Simulation summary

crystal; system; method; remark; Cl 2p3/2 XPS chemical shift referenced to the Cl atom bonded to Mo in the free MoO2Cl2 molecule [eV]
AlN(10-10), with one NH2 on each top Al and one H on each top N; "Cl atom (in ClMoO2; bonded to Mo) of the adsorbed product of the step N-H* + MoO2Cl2 → N-MoO2Cl* + HCl, coverage 1.08 per nm²"; HSE06 ΔSCF on r2SCAN+rVV10 geometries; "not checked against measurements; the product may have lower forms"; -3.99